Simulation summary

* cesium lutetium fluoride (CsLuF4) [Cmcm, orthorhombic]: r²SCAN electron band mass 0.55 m_0
* Ba2PN3 [Cmcm]: r²SCAN electron band mass 0.68 m_0
* CdBeO2 [Pna21]: r²SCAN electron band mass 0.35 m_0
* KSm(SO4)2 [P-1, triclinic]: r²SCAN electron band mass 6.40 m_0
* GdNpO4 [P4/mmm]: r²SCAN electron band mass 2.10 m_0
* cesium potassium hafnium oxide (CsKHfO3) [Cmcm, orthorhombic]: r²SCAN electron band mass 0.46 m_0
* C14H13Cl2NO4 [P-1, triclinic]: r²SCAN+rVV10 electron band mass 7.80 m_0
* sodium thallium aluminum bromide (NaTl2AlBr6) [P-3m1, trigonal]: r²SCAN+rVV10 electron band mass 0.66 m_0
* potassium strontium chloride (K4SrCl6) [R-3c, rhombohedral]: r²SCAN+rVV10 electron band mass 0.46 m_0
* C9H8ClCoN3O3 [Cc, monoclinic]: r²SCAN+rVV10 electron band mass 10.00 m_0
* C14H11N5 [P-1]: r²SCAN+rVV10 electron band mass 8.20 m_0
* α-ZrNCl [Pmmn]: r²SCAN+rVV10 electron band mass 0.57 m_0
* barium bismuth oxide (Ba5Bi2O2) [C2/m, monoclinic]: r²SCAN+rVV10 electron band mass 0.95 m_0
* C16H11OCl [P1]: r²SCAN+rVV10 electron band mass 9.30 m_0
* cesium magnesium palladium fluoride (CsMgPdF6) [Imma, orthorhombic]: r²SCAN electron band mass 6.60 m_0
* Tl2MgSn2S6 [C2/m]: r²SCAN+rVV10 electron band mass 0.47 m_0
* Mn(NO3)2 [Pa-3]: r²SCAN+U electron band mass 7.20 m_0
* RbH [Pm-3m]: r²SCAN electron band mass 0.42 m_0
* LaYH2Cl4 [P-6m2, hexagonal]: r²SCAN+rVV10 electron band mass 5.10 m_0
* calcium aluminum nitride (Ca3Al3N5) [P-1, triclinic]: r²SCAN electron band mass 0.40 m_0
* lutetium pyrogermanate [C2/m, monoclinic]: r²SCAN electron band mass 0.42 m_0
* calcium iron plutonium oxide (CaFePuO6) [P-31c, trigonal]: r²SCAN+U electron band mass 12.00 m_0
* YScSi4CN6 [P6_3mc, hexagonal]: r²SCAN electron band mass 1.20 m_0
* cobalt scandium chloride (CoScCl6) [C2, monoclinic]: r²SCAN+U+rVV10 electron band mass 5.30 m_0
* sodium manganese tantalum sulfide (Na3Mn2TaS6) [C2/m, monoclinic]: r²SCAN electron band mass 1.10 m_0
* K2BaGeSe4 [I-42m]: r²SCAN+rVV10 electron band mass 0.52 m_0
* Sc3SeI4Cl3 [P3m1]: r²SCAN+rVV10 electron band mass 1.90 m_0
* cerium vanadium bromide (CeVBr6) [C2/m, monoclinic]: r²SCAN+U+rVV10 electron band mass 13.00 m_0
* K4TlCl5 [I4/m]: r²SCAN+rVV10 electron band mass 0.69 m_0
* cadmium zinc fluoride (CdZnF4) [I4_1/a, tetragonal]: r²SCAN electron band mass 0.43 m_0
* radium silver fluoride (RaAgF4) [I4/mcm, tetragonal]: r²SCAN electron band mass 21.00 m_0
* LiTlFe2Br8 [C2/m]: r²SCAN+U+rVV10 electron band mass 28.00 m_0